{"compound": "wurtzite aluminum nitride", "space_group": "#186", "system": "selenium-on-nitrogen substitution (Se(N)), charge 0, spin 1/2, about Cs symmetry, nucleus: N with 4 Al at 1.88 to 1.89 Å, 1.89 Å from the atom with the most spin", "method": "r2SCAN on HSE06 geometries", "remark": "in a test radical the isotropic part was over 25% off the all-electron value", "¹⁴N isotropic hyperfine coupling constant [MHz]": 25.7, "nitrogen-14 anisotropic hyperfine parameter (A∥ − a)/2 [MHz]": 1.30}